First-principles data

crystal  space group  functional  remark  highest phonon wavenumber at q = 0 (without LO–TO splitting) [cm-1]
Sn₂Zn₃Se₂Te₃  C2/m, No. 12  PBEsol  without LO-TO splitting  212
Na₃SbTe₄  I4̄3m, No. 217  SevenNet-l3i5+D3(BJ) (machine-learned potential)  without LO-TO splitting  168